| Formula | Symmetry | System | Functional | Remark | Result |
|---|---|---|---|---|---|
| 2H-molybdenum ditelluride | P6₃/mmc | interstitial tantalum atom (Taᵢ), at the chemical-potential limit giving the lowest formation energy, Δμ(Ta) = -0.56 eV (elemental reference) | r2SCAN+rVV10 with HSE06 band edges | a lower state may be missing; not checked against measurements | ΔE_f(q = +2) with the Fermi energy at the VBM 2.02 eV; ΔE_f(q = -1) with the Fermi energy at the VBM 3.25 eV |
| zinc telluride (ZnTe) | - | interstitial manganese atom (Mnᵢ), at the chemical-potential limit giving the lowest formation energy, Δμ(Mn) = -0.28 eV (elemental reference) | r2SCAN+rVV10 with HSE06 band edges | a lower state may be missing; not checked against measurements | ΔE_f(q = +2) with the Fermi energy at the VBM -0.12 eV; ΔE_f(q = -1) with the Fermi energy at the VBM 4.73 eV; ΔE_f(q = -2) with the Fermi energy at the VBM 7.40 eV |
| Al7BN8 | Cm | Ir on B's site, an ordered alloy, with the pure elements as reservoirs | DFT-HSE06 | a hybrid suits this metal reservoir poorly; not checked against measurements | ΔE_f(q = -2) with the Fermi energy at the VBM 10.91 eV; ΔE_f(q = -3) with the Fermi energy at the VBM 15.34 eV; ΔE_f(q = -4) with the Fermi energy at the VBM 20.28 eV |
| magnesium aluminate spinel | - | substitutional silicon impurity at the magnesium site (SiMg), growth conditions chosen to minimise the dopant's formation energy, chemical potentials of 0 eV (Si) and -1.69 eV (Mg) referenced to the elements | r2SCAN with HSE06 band edges | not checked against measurements | ΔE_f(q = +2) with the Fermi energy at the VBM -7.95 eV; ΔE_f(q = 0) with the Fermi energy at the VBM 4.48 eV; E_form (E_F at midgap) -0.77 eV |
| ordered Ga₀.₈₇₅Al₀.₁₂₅As | F4̄3m | substitutional lead impurity at the aluminum site (PbAl), atomically ordered alloy, growth limit most favourable to defect formation, lead and aluminum chemical potentials of -0.18 and -1.24 eV, respectively, measured from the elements | r2SCAN with HSE06 band edges | not checked against measurements | ΔE_f(q = +1) with the Fermi energy at the VBM 0.20 eV; ΔE_f(q = 0) with the Fermi energy at the VBM 1.52 eV; ΔE_f(q = -1) with the Fermi energy at the VBM 3.28 eV; E_form (E_F at midgap) 0.94 eV |
| boron nitride (BN) | F4̄3m | substitutional niobium impurity at the boron site (NbB), growth conditions chosen to minimise the dopant's formation energy, chemical potentials of -0.86 eV (Nb) and -0.84 eV (B) referenced to the elements | r2SCAN with HSE06 band edges | not converged with the cell's size; an unsure finite-size correction; not checked against measurements | ΔE_f(q = +2) with the Fermi energy at the VBM 5.14 eV |
| HfSiO4 | I41/amd | Mn on Si's site, in the growth that favours it most, with chemical potentials relative to the elements of -4 eV for Mn and -7.1 eV for Si | r2SCAN with HSE06 band edges | not checked against measurements | ΔE_f(q = +2) with the Fermi energy at the VBM -1.28 eV; ΔE_f(q = +1) with the Fermi energy at the VBM -0.64 eV; ΔE_f(q = 0) with the Fermi energy at the VBM 1.57 eV; ΔE_f(q = -1) with the Fermi energy at the VBM 4.97 eV; ΔE_f(q = -2) with the Fermi energy at the VBM 9.74 eV; E_form (E_F at midgap) 1.35 eV |
| zircon (ZrSiO₄) | - | interstitial fluorine atom (Fᵢ), at the chemical-potential limit giving the lowest formation energy, Δμ(F) = -2.75 eV (elemental reference) | r2SCAN with HSE06 band edges | a lower state may be missing; not checked against measurements | ΔE_f(q = 0) with the Fermi energy at the VBM 4.10 eV; ΔE_f(q = -1) with the Fermi energy at the VBM 5.84 eV; E_form (E_F at midgap) 2.62 eV |
| B-niobium pentoxide | C2/c | substitutional copper impurity at the niobium site (CuNb), growth conditions chosen to minimise the dopant's formation energy, chemical potentials of -0.47 eV (Cu) and -7.36 eV (Nb) referenced to the elements | r2SCAN with HSE06 band edges | not checked against measurements | ΔE_f(q = +3) with the Fermi energy at the VBM 0.73 eV; ΔE_f(q = +2) with the Fermi energy at the VBM 1.67 eV; ΔE_f(q = +1) with the Fermi energy at the VBM 2.57 eV; ΔE_f(q = 0) with the Fermi energy at the VBM 4.21 eV; ΔE_f(q = -1) with the Fermi energy at the VBM 6.17 eV; ΔE_f(q = -2) with the Fermi energy at the VBM 7.25 eV |
| Ge4SeS3 | P-1 | Au on Ge's site, an ordered alloy, on the 2i site with 2 S + 1 Se neighbours at a mean 2.48 Å, in the growth that favours it most, with chemical potentials relative to the elements of 0 eV for Au and 0 eV for Ge | r2SCAN+rVV10 with HSE06 band edges | not checked against measurements | ΔE_f(q = +1) with the Fermi energy at the VBM 1.25 eV; ΔE_f(q = -1) with the Fermi energy at the VBM 1.69 eV; ΔE_f(q = -2) with the Fermi energy at the VBM 2.88 eV; ΔE_f(q = -3) with the Fermi energy at the VBM 3.92 eV; E_form (E_F at midgap) 0.88 eV |
| silicon carbodiimide nitride (Si₂CN₄) | Aea2 | interstitial iron atom (Feᵢ), μ_Fe − μ_Fe(elemental) = -0.31 eV | r2SCAN with HSE06 band edges | a lower state may be missing; the host itself is unstable; the chemical potentials are unsure; not checked against measurements | ΔE_f(q = +2) with the Fermi energy at the VBM -1.73 eV; ΔE_f(q = +1) with the Fermi energy at the VBM 0.15 eV; ΔE_f(q = 0) with the Fermi energy at the VBM 3.19 eV; ΔE_f(q = -1) with the Fermi energy at the VBM 6.81 eV; ΔE_f(q = -2) with the Fermi energy at the VBM 11.27 eV; E_form (E_F at midgap) 3.04 eV |
| ordered ZnSe₀.₂₅S₀.₇₅ | P4̄3m | interstitial silicon atom (Siᵢ), ordered alloy, under the most favorable growth conditions for the defect, Δμ_Si = 0 eV relative to the elemental phase | r2SCAN with HSE06 band edges | a lower state may be missing; an unsure finite-size correction; not checked against measurements | ΔE_f(q = +3) with the Fermi energy at the VBM 0.95 eV |
| InAl3As4 | P-43m | Bi on As's site, an ordered alloy, in the growth that favours it most, with chemical potentials relative to the elements of 0 eV for Bi and -0.6 eV for As | r2SCAN with HSE06 band edges | not converged with the cell's size; not checked against measurements | ΔE_f(q = +1) with the Fermi energy at the VBM 0.87 eV |
| zinc orthostannate (Zn₂SnO₄) | P4₁22 | substitutional selenium impurity at the oxygen site (SeO), site 8d, CN = 3 Zn + 1 Sn, d_avg = 2.04 Å, growth limit giving the lowest formation energy, Δμ(Se) = 0 eV and Δμ(O) = -1.58 eV vs. the pure elements | r2SCAN with HSE06 band edges | an unsure finite-size correction; not checked against measurements | ΔE_f(q = +4) with the Fermi energy at the VBM -1.83 eV; ΔE_f(q = +3) with the Fermi energy at the VBM -1.02 eV |
| ordered Mg₀.₅Zn₀.₅Se | P4̄m2 | substitutional antimony impurity at the magnesium site (SbMg), atomically ordered alloy, growth limit most favourable to defect formation, antimony and magnesium chemical potentials of 0 and -2.46 eV, respectively, measured from the elements | r2SCAN+rVV10 with HSE06 band edges | not checked against measurements | ΔE_f(q = +2) with the Fermi energy at the VBM -0.74 eV; ΔE_f(q = +1) with the Fermi energy at the VBM -0.15 eV; ΔE_f(q = 0) with the Fermi energy at the VBM 1.93 eV; ΔE_f(q = -1) with the Fermi energy at the VBM 4.68 eV; E_form (E_F at midgap) 1.32 eV |
| ordered Mg₀.₇₅Cd₀.₂₅Te | P4̄3m | interstitial tantalum atom (Taᵢ), ordered alloy, under the most favorable growth conditions for the defect, Δμ_Ta = 0 eV relative to the elemental phase | r2SCAN+rVV10 with HSE06 band edges | a lower state may be missing; the defect may not keep this charge in a larger cell; an unsure finite-size correction; not checked against measurements | ΔE_f(q = +4) with the Fermi energy at the VBM 0.80 eV |